Calculated properties

Cr₃V (space group Fm3̄m, #225) by PET-OMAD-S (machine-learned potential) -> shear modulus (VRH average) 71.40 GPa, E_VRH 194.1 GPa, frequency of the highest optical mode at Γ in the computed cell 298.1 cm⁻¹, mixing energy relative to V and Cr in the Im3̄m structure -71.51 meV per atom, Poisson's ratio ν_H in the Hill approximation 0.359, v_L (polycrystal) 6.581 km/s
Hf2CN (space group P4/nmm) by LAK -> density of states N(E) averaged over approximately E_F ± 0.2 eV 0.183 states/eV per atom
scheelite-type barium tungsten oxide, strained +1.2% in shear between [110] and [001] by HSE06+BSE -> E_b (lowest direct exciton) 2.078 eV, optical gap (lowest bright exciton) 4.723 eV, n_BSE(589 nm) 1.915; vs observed: unstrained BaWO4 (tetragonal, I41/a): refractive index 1.84 (at 1064 nm)
AlW (space group Fd3̄m, #227) by DFT (PBEsol) -> elastic modulus C44 136.6 GPa, Poisson's ratio ν_H in the Hill approximation 0.377